DFT results

Formula; Space group; System; Theory; Remark; Result
AgAuTeSe3; P21/m, No. 11; valence-band holes; r2SCAN + SOC; The undoped crystal's own electrons and holes change the coefficient by 10 μV/K or more up to 10¹⁹ per cm³ at 300 K, up to 10²⁰ at 600 K and up to 10²⁰ at 900 K, and the second set's often at heavier doping and lower temperature too. Those values hang on the overlap, and on giving electrons and holes the same relaxation time. r2SCAN can close a real gap. HSE06 gives these bands a gap of 0.28 eV; "highest power factor over relaxation time (600 K) 16 ×10¹⁰ W/(m K² s); highest power factor over relaxation time (900 K) 30 ×10¹⁰ W/(m K² s)"
Sc2Co3Zn; P63/mmc, No. 194; -; r2SCAN + SOC; -; orbital moments (spins along a, Sc) -0.012 μB
FeCo2AlC; P4/mmm, No. 123; -; r2SCAN + SOC; -; "magnetic anisotropy constant 0.33 MJ/m³; magnetic anisotropy energy 0.036 meV per magnetic atom"
PuS3; P21/m, No. 11; -; r2SCAN+rVV10; -; "electrons per atom (filled shells, Pu 6d) 2.4; electrons per atom (filled shells, Pu 5f) 5.1; band centre from the valence band top (filled shells, Pu 5f) -1.63 eV; electrons per atom (filled shells, S 3p) 4.2; band centre from the valence band top (filled shells, S 3p) -3.02 eV"
Ba12Sr3In; P4/mmm, No. 123; -; DFT (r2SCAN); -; "field gradient Vzz (In) 7.57 ×10²¹ V/m²; field gradient's asymmetry (In) 0.00; quadrupole coupling size (In) 141 MHz; highest NQR line (In) 23.6 MHz"
CrRh4ZnGa2; P4/mmm; -; r2SCAN + SOC; -; "magnetic anisotropy constant 0.30 MJ/m³; magnetic anisotropy energy 0.20 meV per magnetic atom"
Mg4PtAu; R-3m, No. 166; -; DFT (r2SCAN); -; "field gradient Vzz (Pt) -2.35 ×10²¹ V/m²; field gradient's asymmetry (Pt) 0.00; field gradient Vzz (Au) 0.95 ×10²¹ V/m²; field gradient's asymmetry (Au) 0.00; quadrupole coupling size (Au) 12.5 MHz; highest NQR line (Au) 6.27 MHz"
SrPt4As6; C2/c, No. 15; -; HSE06 + SOC; -; undoped Seebeck coefficient (second, 900 K) 29 μV/K
La4RuPt; C2/c, No. 15; -; DFT (r2SCAN); -; "field gradient Vzz (Pt) 7.43 ×10²¹ V/m²; field gradient's asymmetry (Pt) 0.95"
Ca2NiIrN2; P42/mnm, No. 136; -; DFT (r2SCAN); -; daylight through a 10 nm film 47 %
In12Sn6Bi; R-3m, No. 166; -; DFT (r2SCAN); -; energy above hull 94 meV/atom
FeCu3Zn4; P4/mmm; -; r2SCAN + SOC; -; "magnetic anisotropy constant 0.063 MJ/m³; magnetic anisotropy energy 0.039 meV per magnetic atom"
LiAgHgI4; I-4, No. 82; -; r2SCAN+rVV10; -; highest NQR line (Hg) 2.04 MHz
LaIr3AuB; P6/mmm, No. 191; Mössbauer hyperfine parameters of 193Ir; DFT (r2SCAN); -; "quadrupole splitting (Ir) -4.03 mm/s; field gradient Vzz (Ir) -24.2 ×10²¹ V/m²; field gradient's asymmetry (Ir) 0.72"
Mg2IrIn; P4/mmm, No. 123; -; DFT (r2SCAN); -; "quadrupole coupling size (Ir) 378 MHz; highest NQR line (Ir) 189 MHz"
La8NiAu2; C2/m, No. 12; Mössbauer hyperfine parameters of 197Au; DFT (r2SCAN); -; "quadrupole splitting (Au) 2.19 mm/s; field gradient Vzz (Au) 20.3 ×10²¹ V/m²; field gradient's asymmetry (Au) 0.36"
Ba2BiSbS5; Cmc21; holes; r2SCAN + SOC; The undoped crystal's own electrons and holes change the coefficient by 10 μV/K or more up to 10²⁰ per cm³ at 300 K, up to 10²⁰ at 600 K and up to 10²⁰ at 900 K, and the second set's often at heavier doping and lower temperature too. Those values hang on the gap, and on giving electrons and holes the same relaxation time. r2SCAN can close a real gap. HSE06 gives these bands a gap of 0.22 eV; Seebeck coefficient at 900 K (doping 1e+21 per cm³) 44 μV/K
Mg2Ti3O8; P63mc, No. 186; oxygen self-interstitial (O_i), Δμ at the growth limit of lowest defect ΔHf; r2SCAN with HSE06 band edges; further charges may be stable; "formation energy with Fermi level at valence band top (charge +4) -2.83 eV; formation energy with Fermi level at valence band top (charge +3) -1.65 eV; formation energy with Fermi level at valence band top (charge +2) -0.24 eV; formation energy with Fermi level at valence band top (charge +1) 0.97 eV"
Ca3Ge5; P-62m, No. 189; -; DFT (r2SCAN); -; daylight through a 10 nm film 32 %
Ti2RhIr; Cmcm, No. 63; -; DFT (r2SCAN); -; "field gradient's asymmetry (Rh) 0.12; field gradient Vzz (Ir) -9.89 ×10²¹ V/m²; field gradient's asymmetry (Ir) 0.91; quadrupole coupling size (Ir) 195 MHz; highest NQR line (Ir) 110 MHz"
AuAsF6; Ia-3, No. 206; -; DFT (r2SCAN); -; "field gradient Vzz (Au) 9.49 ×10²¹ V/m²; field gradient's asymmetry (Au) 0.00; quadrupole coupling size (Au) 126 MHz; highest NQR line (Au) 62.8 MHz"
Y5Ru2Pt; I4/mcm, No. 140; -; DFT (r2SCAN); -; "field gradient's asymmetry (Ru) 0.20; field gradient Vzz (Pt) -8.20 ×10²¹ V/m²; field gradient's asymmetry (Pt) 0.00"
HfMn4Al8; I4/mmm; -; DFT (r2SCAN); -; Curie Weiss temperature 21 K
CsFe(SO4)2; P-3, No. 147; -; r2SCAN + SOC; -; "orbital moments (spins along [1 0.02 0.02], Fe) 0.015 μB; orbital moments (spins along [0.48 1 0.10], Fe) 0.015 μB"